Calculated properties

With DFT (r2SCAN), we obtain for the (101) surface of YNiGe in Pnma (no spin) a workfunction of 2.97 eV.
Calculations on the (111) facet of Cu3Au-type Pd3Sn with DFT (r2SCAN) yield a workfunction of 4.68 eV.
With DFT (r2SCAN), we obtain for the (312) facet of V6CoSi in Pm-3 (spin polarisation off) a workfunction of 3.93 eV.
Calculations on the (101) facet of Ca2Pt2Ge in C2/c with DFT (r2SCAN) yield a workfunction of 3.28 eV.